HoCo2Si2 [I4/mmm], (001) surface, ending in half a plane of Ho over Si; r2SCAN; outward displacement of the outermost Ho atoms relative to the slab centre -0.37 Å